Calculated properties

When C substituting for N (site 3 of 4) in Zr3Ti5N8 (space group R-3m) (12.5% C) is calculated with LDA, the density of states within about 0.4 eV of the Fermi level is 0.367 states/eV per atom. When Fe substituting for Rh in Ca2RhNiGe2 (space group P-4m2) (1 in 4) is calculated with r2SCAN, the density of states within about 0.4 eV of the Fermi level is 0.613 states/eV per atom, the spin polarisation near the Fermi level is 1.29 %, the net spin moment of the cell is 4.563 μB and the largest spin moment on one atom is 2.575 μB. When the La_Sc defect (next to 8 Mg and 6 Sc) in Sc4Mg5Ca (space group P4/mmm) (sublattice concentration 1/16) is calculated with OFR2, the density of states within about 0.4 eV of the Fermi level is 1.012 states/eV per atom. When NiCu11Sn4 (space group Pmm2) is calculated with AM05, the density of states within about 0.4 eV of the Fermi level is 0.304 states/eV per atom. When V2NbTa3C3 (space group Cm) is calculated with r2SCAN, the density of states within about 0.4 eV of the Fermi level is 0.382 states/eV per atom. When the neutral Ni_i defect in Ni3RhSe8 (space group P-3m1) (36-atom host supercell) is calculated with r2SCAN+rVV10, the density of states within about 0.4 eV of the Fermi level is 0.410 states/eV per atom. When the neutral V_Cu defect (4-fold site) in Al2Cu2Ca (space group I4/mmm) (30-atom host supercell) is calculated with PBEsol, the density of states within about 0.4 eV of the Fermi level is 0.477 states/eV per atom. We ran r2SCAN on W3Hf3C4Si2 (space group P3m1) and found that its density of states within about 0.4 eV of the Fermi level is 0.397 states/eV per atom. We ran r2SCAN on Bi substituting for Te (site 1 of 3) in a sheet of V2Te3 (16.7% Bi) and found that its density of states within about 0.4 eV of the Fermi level is 0.501 states/eV per atom. We ran MS0 on the Hg_Ga defect in GaRh2BaAs (space group I4mm) (sublattice concentration 1/5) and found that its density of states within about 0.4 eV of the Fermi level is 0.297 states/eV per atom. We ran HSE06 on SnW2NbS8 (space group P3m1) and found that its density of states within about 0.4 eV of the Fermi level is 0.195 states/eV per atom. When the neutral V_Se defect (site 4 of 4) in Mo2TiWSe8 (space group Imm2) (24-atom host supercell) is calculated with r2SCAN+rVV10, the density of states within about 0.4 eV of the Fermi level is 0.198 states/eV per atom. When the Co_Pt defect (site 4 of 4) in AuPt9V2 (space group P4/mmm) (sublattice concentration 1/18) is calculated with PBEsol, the density of states within about 0.4 eV of the Fermi level is 0.997 states/eV per atom, the spin polarisation near the Fermi level is -2.63 % and the largest spin moment on one atom is 1.429 μB. When ordered In1.5Ga1.5S4 (space group Imm2) is calculated with LDA, the density of states within about 0.4 eV of the Fermi level is 0.263 states/eV per atom. We ran r2SCAN+rVV10 on NbBaP2O8 (space group P-3m1) and found that its density of states within about 0.4 eV of the Fermi level is 0.383 states/eV per atom. When TiHfGe (space group P31m) is calculated with rev-vdW-DF2, the density of states within about 0.4 eV of the Fermi level is 0.671 states/eV per atom. We ran PBEsol on the neutral N_i defect in Fe12Zr (space group Immm) (26-atom host supercell) (remark: doubtful: it relaxed to a cell whose proportions differ from the given one's by over 8%) and found that its density of states within about 0.4 eV of the Fermi level is 1.261 states/eV per atom, its spin polarisation near the Fermi level is 8.24 %, its net spin moment of the cell is 43.65 μB and its largest spin moment on one atom is 2.247 μB. We ran HSE06 on Al4GaInCdLa (space group P4mm) and found that its density of states within about 0.4 eV of the Fermi level is 0.283 states/eV per atom. When the neutral V_Sc defect (site 2 of 2) in Sc6S5 (space group C2/m) (33-atom host supercell) is calculated with HSE06, the density of states within about 0.4 eV of the Fermi level is 0.374 states/eV per atom. When a neutral O interstitial in Ba6PN2 (space group P-1) (36-atom cell) is calculated with HSE06, the density of states within about 0.4 eV of the Fermi level is 0.318 states/eV per atom. When Sc substituting for Ta (site 1 of 3) in Ta3Nb5C4 (space group P3m1) (1 in 12) is calculated with HSE06, the density of states within about 0.4 eV of the Fermi level is 0.258 states/eV per atom. We ran HSE06 on Cu2NiIrSc4 (space group R-3m) and found that its density of states within about 0.4 eV of the Fermi level is 0.521 states/eV per atom. We ran r2SCAN on the Cl_B defect in dichromium boride (Cr2B) (space group I4/mcm) (sublattice concentration 1/8) and found that its density of states within about 0.4 eV of the Fermi level is 0.790 states/eV per atom. We ran LDA on the W_Ta defect in Mn3CrTa2 (space group R-3m) (sublattice concentration 1/8) and found that its density of states within about 0.4 eV of the Fermi level is 1.385 states/eV per atom, its spin polarisation near the Fermi level is 5.68 %, its net spin moment of the cell is 9.738 μB and its largest spin moment on one atom is 0.835 μB. We ran optB88-vdW on La substituting for Ta (6-fold site) in Ta4AlC3 (space group P63/mmc) (12.5% La) and found that its density of states within about 0.4 eV of the Fermi level is 0.280 states/eV per atom. We ran rev-vdW-DF2 on In3Pd3Mg (space group R-3m) and found that its density of states within about 0.4 eV of the Fermi level is 0.406 states/eV per atom. When the neutral V_Sc defect in SnScY (space group P4/nmm) (24-atom host supercell) is calculated with BLYP, the density of states within about 0.4 eV of the Fermi level is 1.174 states/eV per atom. We ran OFR2 on Zr3Y5N8 (space group R-3m) and found that its density of states within about 0.4 eV of the Fermi level is 0.213 states/eV per atom. We ran mTASK on HfWZn4 (space group F-43m) (remark: doubtful: the average over energy may be far from the value at the Fermi level itself, and can even change the other way) and found that its density of states within about 0.4 eV of the Fermi level is 0.467 states/eV per atom. We ran HISS on Cu3AgLa2As4 (space group P-4m2) and found that its density of states within about 0.4 eV of the Fermi level is 0.117 states/eV per atom. When WSc7Si16 (space group Cc) (far configuration) is calculated with PBEsol, the density of states within about 0.4 eV of the Fermi level is 0.315 states/eV per atom and the interaction energy of the pair (negative for attraction) is 0.054 eV. We ran HSE06 on disilicon carbide (Si2C) (space group Cm) and found that its density of states within about 0.4 eV of the Fermi level is 0.087 states/eV per atom.